First-principles data

GGA-PBE predicts that the (20-21) BaPt surface (P6_3/mmc, #194) has a surface formation energy of 0.63 J/m².

r2SCAN+rVV10 predicts that the (0001) Hf2Tl3C surface (P-3m1, #164) (differently terminated) has a surface formation energy of 0.56 J/m².

GGA-PBE predicts that the (10-10) surface of YMgIn (P-62m) has a surface formation energy of 1.07 J/m².

r²SCAN gives the (211) Y2MgNi2 surface (P4/mbm, #127) (spin-paired calculation) a surface formation energy of 1.21 J/m².

r²SCAN predicts that the (001) Mg2Cu surface (Fddd, #70) has a surface formation energy of 1.08 J/m².

r2SCAN+rVV10 predicts that the (210) surface of NbN (Fm-3m) (remark: perhaps lowered by a distortion) has a surface formation energy of 2.07 J/m².

r²SCAN predicts that the (001) YRu2Si2 surface (I4/mmm, #139) (differently terminated) has a surface formation energy of 1.69 J/m².

r2SCAN+rVV10 predicts that the (111) surface of LiAcTe2 (Fm-3m) has a surface formation energy of 0.34 J/m².

r²SCAN gives the (110) surface of Ta2Si (I4/mcm) a surface formation energy of 3.06 J/m².

r²SCAN gives the (011) CaYSi2 surface (Pmn2_1, #31) a surface formation energy of 1.18 J/m².

r2SCAN+rVV10 predicts that the (001) LuOs2As2 surface (I4/mmm, #139) has a surface formation energy of 0.96 J/m².

r²SCAN gives the (001) BaAl2 surface (P4/nmm, #129) a surface formation energy of 0.23 J/m².